First-principles data

Task: estimate the RPBE//rev-vdW-DF2 result for the elementary step Al(CH<sub>3</sub>CH(CH<sub>2</sub>)CH<sub>3</sub>)3Cl* → Al(CH<sub>3</sub>CH(CH<sub>2</sub>)CH<sub>3</sub>)3* + Cl* over the Al–Sc-terminated (111) surface of Al<sub>3</sub>Sc (remark: only an estimate, as no saddle converged).
Answer: activation barrier from the adsorbed reactant 0.29 eV

Q: What does RPBE//rev-vdW-DF2 give for CH<sub>2</sub>CNH* → CHCNH* + H* on Rh(111)?
A: The activation barrier from the adsorbed reactant is 0.74 eV and the energy of the transition state relative to the gas-phase reactant is -0.51 eV.

Task: estimate the RPBE//rev-vdW-DF2 result for the reaction HCl* → Cl* + H* on Si-terminated tetragonal MoSi2(112) precovered with 3.2 Cl per nm² (1.24 nm² cell).
Answer: activation barrier from the adsorbed reactant 0.44 eV, reverse activation barrier from the separately adsorbed products 1.58 eV and energy of the transition state less that on the clean surface, both relative to the gas 0.12 eV

Q: What does r²SCAN+rVV10//rev-vdW-DF2 give for SiI<sub>2</sub>* → SiI* + I* on Mo(111) (remark: the same calculation in rev-vdW-DF2 missed its lab check; the path may rise further; only an estimate, as no saddle converged; a reactant or product has no intact minimum; further bonds break past the saddle)?
A: The activation barrier from the adsorbed reactant is 0.00 eV and the energy of the transition state relative to the gas-phase reactant is -4.55 eV.

Q: What does r²SCAN+rVV10//rev-vdW-DF2 give for HCOO* → HCO* + O* on Ru(10-15) (remark: the same calculation in rev-vdW-DF2 missed its lab check; a much lower path may exist)?
A: The activation barrier from the adsorbed reactant is 1.16 eV.

Task: estimate the r²SCAN+rVV10//rev-vdW-DF2 result for SiBr<sub>2</sub>Cl<sub>2</sub>(ads) → SiBr<sub>2</sub>Cl(ads) + Cl(ads) on Si-terminated tetragonal WSi<sub>2</sub>(112) (remark: the same calculation in rev-vdW-DF2 missed its lab check; a lower path, on which other bonds change too, may exist).
Answer: activation barrier from the adsorbed reactant 0.90 eV and energy of the transition state relative to the gas-phase reactant 0.40 eV

Q: What does optB88-vdW//rev-vdW-DF2 give for the reaction OCH(O)NCHO* → OCHNCHO* + O* on Cu(111) (remark: the same calculation in rev-vdW-DF2 missed its lab check)?
A: The activation barrier from the adsorbed reactant is 0.28 eV.

Task: estimate the r²SCAN+rVV10//rev-vdW-DF2 result for the elementary step *SiCl<sub>3</sub>N(C(CH<sub>3</sub>)(NCH(CH<sub>3</sub>)<sub>2</sub>))(CH(CH<sub>3</sub>)<sub>2</sub>) → *iPr-amd + *SiCl<sub>3</sub> on NiSi(111) (Ni/Si-terminated) (iPr-amd: N,N'-diisopropylacetamidinate) (remark: the same calculation in rev-vdW-DF2 missed its lab check; a lower, chelated state may have been missed; only an estimate, as no saddle converged).
Answer: activation barrier from the adsorbed reactant 1.19 eV

Task: estimate the optB88-vdW//rev-vdW-DF2 result for the reaction SiFI2* → SiFI* + I* on Si-terminated CoSi2(111) (remark: the same calculation in rev-vdW-DF2 missed its lab check).
Answer: activation barrier from the adsorbed reactant 0.05 eV

Task: estimate the RPBE//rev-vdW-DF2 result for CH<sub>3</sub>CH(CH<sub>3</sub>)NCCHNC(C)CH<sub>3</sub>(ads) → CH<sub>3</sub>CH(CH<sub>3</sub>)NCCHN(ads) + CH<sub>3</sub>CC(ads) on mixed-terminated (Al/Co) CoAl(110) (remark: the program warned about an electronic state).
Answer: activation barrier from the adsorbed reactant 0.91 eV

Task: estimate the r²SCAN+rVV10//rev-vdW-DF2 result for the reaction Ta((CH3)3CN)(N(CH3)2)3* → Ta(N(CH3)2)3* + (CH3)3CN* on Al-terminated Al3Ta(110) (remark: the same calculation in rev-vdW-DF2 missed its lab check).
Answer: activation barrier from the adsorbed reactant 1.65 eV and energy of the transition state relative to the gas-phase reactant -1.15 eV

Task: estimate the RPBE//rev-vdW-DF2 result for the dissociation of adsorbed EtCpH into adsorbed EtCp and H on Ir(111) (EtCpH: 1-ethylcyclopentadiene).
Answer: activation barrier from the adsorbed reactant 0.71 eV and energy of the transition state relative to the gas-phase reactant 0.05 eV